Computed values

## Ca₇VMo₈O₃₂ in P1
r2SCANh results
density ρ: 4.38 g cm⁻³
energy above the convex hull of competing phases: 32 meV per atom

## TbIBr₂ in C2/m
rev-vdW-DF2 results
density ρ: 4.92 g cm⁻³
energy above the convex hull of competing phases: 3 meV per atom

## MnZr₂₄W₇N₄₈ in Cm
DFT-r2SCAN results
density ρ: 7.02 g cm⁻³
atomisation energy per atom: 6.71 eV per atom

## Al32F in P-43m, no spin
DFT-r2SCAN results
density ρ: 2.80 g cm⁻³
atomisation energy per atom: 3.58 eV per atom
density of states at the Fermi level: 0.344 per eV per atom

## BiSb3Se6 in P21/m
r2SCAN+rVV10 results
density ρ: 6.23 g cm⁻³
atomisation energy per atom: 3.04 eV per atom

## C₆O₃N₆ in P2₁
r2SCAN+rVV10 results
density ρ: 1.81 g cm⁻³
energy above the convex hull of competing phases: 736 meV per atom
atomisation energy per atom: 5.27 eV per atom

## CaAs₂P in C2/m
r2SCAN+rVV10 results
density ρ: 4.17 g cm⁻³
energy above the convex hull of competing phases: 7 meV per atom
atomisation energy per atom: 3.68 eV per atom
density of states at the Fermi level: 0.03 per eV per atom

## K₄BaNb₅O₁₅ in C2/m
DFT-r2SCAN results
density ρ: 5.11 g cm⁻³
energy above the convex hull of competing phases: -1 meV per atom
atomisation energy per atom: 6.07 eV per atom
density of states at the Fermi level: 0.15 per eV per atom

## CoTeO₃ in Pnma
r2SCAN+U results
density ρ: 6.41 g cm⁻³
energy above the convex hull of competing phases: 41 meV per atom

## Cu8MnAl15O32 in C2/m
r2SCAN+U results
density ρ: 4.66 g cm⁻³
energy above the convex hull of competing phases: 43 meV per atom
density of states at the Fermi level: 0.14 per eV per atom

## AcIr₂In₂ in I4/mmm
r2SCAN+rVV10 results
density ρ: 12.37 g cm⁻³
energy above the convex hull of competing phases: -24 meV per atom
atomisation energy per atom: 5.41 eV per atom
density of states at the Fermi level: 0.71 per eV per atom

## TmFe4Ge2 in P42/mnm
DFT-r2SCAN results
density ρ: 8.55 g cm⁻³
energy above the convex hull of competing phases: 61 meV per atom
density of states at the Fermi level: 0.49 per eV per atom

## IrSi in P2₁3
DFT-r2SCAN results
density ρ: 13.81 g cm⁻³
energy above the convex hull of competing phases: 131 meV per atom
atomisation energy per atom: 6.50 eV per atom
density of states at the Fermi level: 0.07 per eV per atom
measured: IrSi (Pnma): density = 13.1 g/cm³

## SrSn₂O₃ in Pnma
DFT-r2SCAN results
density ρ: 5.52 g cm⁻³
energy above the convex hull of competing phases: 173 meV per atom
atomisation energy per atom: 4.67 eV per atom

## LaMg₆Sn₂ in P4/mmm
DFT-r2SCAN results
density ρ: 3.87 g cm⁻³
energy above the convex hull of competing phases: 48 meV per atom
atomisation energy per atom: 2.59 eV per atom
density of states at the Fermi level: 0.35 per eV per atom

## orthorhombic SiAs₂
r2SCAN+rVV10 results
density ρ: 4.23 g cm⁻³
energy above the convex hull of competing phases: -29 meV per atom
atomisation energy per atom: 3.75 eV per atom
measured: density = 4.3 g/cm³

## Sc₄Sb₃Se in Cmmm
DFT-PBEsol results
density ρ: 5.57 g cm⁻³
energy above the convex hull of competing phases: 14 meV per atom
density of states at the Fermi level: 0.30 per eV per atom

## Pb₁₆PdTi₁₅O₄₈ in I4mm
DFT-r2SCAN results
density ρ: 7.85 g cm⁻³
energy above the convex hull of competing phases: 14 meV per atom
atomisation energy per atom: 5.62 eV per atom

## BiScSe3 in P21/m
r2SCAN+rVV10 results
density ρ: 5.96 g cm⁻³
energy above the convex hull of competing phases: 35 meV per atom
atomisation energy per atom: 4.13 eV per atom

## PbHg₈Zn₇O₁₆ in C2/m
r2SCANh results
density ρ: 9.31 g cm⁻³
energy above the convex hull of competing phases: 90 meV per atom

## columbite-type MgNb₂O₆
DFT-r2SCAN results
density ρ: 4.97 g cm⁻³
energy above the convex hull of competing phases: -57 meV per atom
atomisation energy per atom: 6.51 eV per atom
measured: density = 5.04 g/cm³ (columbite)

## Y₃O₄Br in Cmcm
DFT-r2SCAN results
density ρ: 4.93 g cm⁻³
energy above the convex hull of competing phases: 1 meV per atom
atomisation energy per atom: 6.75 eV per atom

## Cu₂MgSiSe₃S in Pmn2₁
r2SCAN+rVV10 results
density ρ: 4.47 g cm⁻³
energy above the convex hull of competing phases: 24 meV per atom
atomisation energy per atom: 3.94 eV per atom

## NiIr₃Sb₈ in P2/m
DFT-r2SCAN results
density ρ: 9.95 g cm⁻³
energy above the convex hull of competing phases: 49 meV per atom
atomisation energy per atom: 4.21 eV per atom
density of states at the Fermi level: 0.30 per eV per atom